First-principles data

formula	symmetry	theory	anisotropic Migdal–Eliashberg critical temperature Tc with spin–orbit coupling (SOC) [K]
Zr6ReBi2	P-62m	anisotropic Eliashberg theory in PBEsol, with spin-orbit coupling	5.2
hexagonal Bi₂OsSc₆	P-62m	anisotropic Eliashberg theory in PBEsol, with spin-orbit coupling	2.3